When Si3N4 (amorphous) is measured, the electron affinity is 2.1 eV.
Q: What does r²SCAN+D4 give for the (0001) facet of beta-Si3N4 (4.4 Å thick film)?
A: The electron affinity χ is 4.30 eV.

Task: estimate the r²SCAN+D3(BJ) result for a two-dimensional crystal of Hf1 S8 Sn3 (C2/m) (2-layer slab).
Answer: electron affinity χ 5.74 eV

Task: estimate the DFT-PBEsol result for the (11-20) facet of ordered Ca0.5Ba0.5S (R-3m) (6.3 Å thick film).
Answer: electron affinity χ 2.28 eV

Q: What does DFT-PBEsol give for the (11-20) surface of ScAlP2 (P3m1) (4.0 Å film)?
A: The electron affinity χ is 3.62 eV.

Experimentally, Bi2Te3 (R-3m) has an electron affinity of 5.2 eV.
Task: estimate the PBE+D3 result for a sheet of Bi2Te3 (R-3m) (2 layers).
Answer: electron affinity χ 4.29 eV

Q: What does PBEsol+D3(BJ) give for the (100) facet of monoclinic InGaO3 (C2/m) (12.9 Å thick film)?
A: The electron affinity χ is 5.17 eV.

Q: What does DFT-PBE give for the (11-20) facet of ordered In0.5Ga0.5Sb (P3m1) (4.5 Å thick film)?
A: The electron affinity χ is 3.70 eV.

In the lab, SnO (P4/nmm) shows an electron affinity of 3.8 eV (printed film about 4 nm thick, UPS).
Task: estimate the PBE+D3(BJ) result for a sheet of alpha-SnO (P4/nmm) (3 layers).
Answer: electron affinity χ 3.83 eV

Q: What does HSE06@PBE give for a two-dimensional crystal of 2H-WSSe (3-layer slab) (remark: doubtful)?
A: The electron affinity χ is 3.00 eV.

Task: estimate the DFT-PBE result for a two-dimensional crystal of S1 Se1 Zr1.
Answer: electron affinity χ 5.12 eV

Experimentally, Al2 O3 (amorphous) has an electron affinity of 3 eV.
Q: What does DFT-PBE give for the (11-20) facet of Al2 O3 (R-3) (4.8 Å thick film)?
A: The electron affinity χ is 3.56 eV.

Task: estimate the HSEsol result for a (001) slab of Fe1 S2 (roughly 8 Å in thickness, outermost S sites occupied by Te).
Answer: electron affinity χ 3.98 eV